crystal	symmetry	case	method	remark	result
CaYPt4Sn2	#187	-	r²SCAN	-	formation energy -0.96 eV/atom
(010) Nb2TiC3 surface	#12	14.0 Å film	HSE06	-	electron work function 3.72 eV
BaAu8Cu4	#12	-	r2SCAN-L	doubtful	mean density of states in a window of roughly ±0.4 eV centred on EF 0.255 states/eV per atom
Zr3MoN6	#36	-	PBEsol	-	mean atomic volume 12.2 Å³ per atom
Ti3Ru	#225	-	PBEsol	-	mean atomic volume 15.0 Å³ per atom
(111) La2NiGa6 surface	#225	20.4 Å film	r²SCAN	-	surface energy γ 1.18 J/m²
RuP3	#2	-	HSEsol	-	calculated lowest direct band-gap energy E_dir 2.068 eV
(10-10) CaScBi2 surface	#166	12.2 Å film	HSE06	-	calculated bandgap energy 0.00 eV
(100) NbW2Mo4 surface	#107	6.3 Å film	PBEsol	-	calculated bandgap energy 0.00 eV
CsRbTl2I4	P2/m	neutral Cs-on-Rb antisite, 32-atom cell, from the pure elements	r²SCAN	-	E_f -0.09 eV
Au3InGaSn	P21/m	-	r2SCAN+SOC	-	mean density of states in a window of roughly ±0.4 eV centred on EF 0.322 states/eV per atom
antimony telluride	-	point defect S_Te (3-fold site) in a sheet, 1 in 36	EV93	doubtful	electron affinity (EA) 3.83 eV